Computed values

When Li3TbY2S6 (space group C2/m) is calculated with HSE (remark: 4f levels left out), the computed band gap E<sub>g</sub> is 2.87 eV.
When Nb2CoIrSn2 (space group Pm) is calculated with HSE, the computed band gap E<sub>g</sub> is 1.40 eV.
When Pd2Pt (space group P-3m1) is calculated with HSE, the computed band gap E<sub>g</sub> is 0.00 eV.
When C<sub>28</sub>H<sub>24</sub>N<sub>6</sub>NiO<sub>4</sub>S<sub>4</sub> (space group P-1, No. 2) is calculated with r2SCAN+rVV10, the computed band gap E<sub>g</sub> is 0.89 eV.
We ran HSE on SrBr2·2H2O (space group C2/m) and found that its computed band gap E<sub>g</sub> is 5.73 eV.
When Ge<sub>6</sub>N<sub>14</sub>Sr<sub>17</sub> (space group P-1, No. 2) is calculated with HSE, the computed band gap E<sub>g</sub> is 0.56 eV.
We ran r²SCAN on Ge<sub>3</sub>Rh<sub>4</sub>Sr<sub>2</sub>Zn (space group P-4m2, No. 115) and found that its computed band gap E<sub>g</sub> is 0.00 eV.
When FeMgMnO<sub>4</sub> (space group P4<sub>1</sub>22, No. 91) is calculated with HSE, the computed band gap E<sub>g</sub> is 2.26 eV.
We ran HSE on Ce4B2N5 (space group C2/m) and found that its computed band gap E<sub>g</sub> is 0.00 eV.
We ran HSE on LaLiNpO<sub>5</sub> (space group C2/c, No. 15) and found that its computed band gap E<sub>g</sub> is 3.80 eV.
When ordered KGa<sub>0.5</sub>Al<sub>0.5</sub>Se<sub>2</sub> (space group I-4, No. 82) is calculated with HSE, the computed band gap E<sub>g</sub> is 3.22 eV.
When F<sub>6</sub>InTl (space group P-31c, No. 163) is calculated with r²SCAN, the computed band gap E<sub>g</sub> is 3.44 eV.
When HO<sub>3</sub>P (space group P2<sub>1</sub>/c, No. 14) is calculated with HSE, the computed band gap E<sub>g</sub> is 7.45 eV.
We ran HSE on BaCoO<sub>5</sub>Tm<sub>2</sub> (space group Pnma, No. 62) (remark: 4f levels left out) and found that its computed band gap E<sub>g</sub> is 3.90 eV.
We ran HSE on BaCl<sub>8</sub>Fr<sub>6</sub> (space group Fm-3m, No. 225) and found that its computed band gap E<sub>g</sub> is 5.71 eV.
When In<sub>3</sub>Ir<sub>2</sub>Mg<sub>3</sub>Pd (space group P-62m, No. 189) is calculated with r²SCAN, the computed band gap E<sub>g</sub> is 0.00 eV.
We ran HSE on Ba3CoN3 (space group P63/m) and found that its computed band gap E<sub>g</sub> is 0.32 eV.
When Cu<sub>3</sub>Pd<sub>2</sub>Zn<sub>3</sub> (space group Pmmm, No. 47) is calculated with r²SCAN, the computed band gap E<sub>g</sub> is 0.00 eV.
We ran HSE on LaMn3Ti4O12 (space group Im-3) and found that its computed band gap E<sub>g</sub> is 0.00 eV.
We ran HSE on AgAuSe<sub>4</sub> (space group P2/c, No. 13) and found that its computed band gap E<sub>g</sub> is 0.56 eV.
We ran HSE on La2SiTe (space group P4/mmm) and found that its computed band gap E<sub>g</sub> is 0.00 eV.
When CaF<sub>4</sub>Zn (space group P2<sub>1</sub>/c, No. 14) is calculated with HSE, the computed band gap E<sub>g</sub> is 7.37 eV.
We ran r²SCAN on AgAu<sub>2</sub>BaZn<sub>2</sub> (space group P-3m1, No. 164) and found that its computed band gap E<sub>g</sub> is 0.00 eV.
When ScSe<sub>2</sub> (space group C2/m, No. 12) is calculated with HSE, the computed band gap E<sub>g</sub> is 1.94 eV.